Calculated properties

According to DFT (PBEsol), Mg2La8In in C2/m has an elastic Debye temperature of 163.8 K.
According to DFT (r2SCAN), a (110)-oriented surface of monoclinic CuIn3 in P2_1/m, #11 (3.5 Å film) has a density of states within about 0.2 eV of the Fermi level of 0.418 states/eV per atom.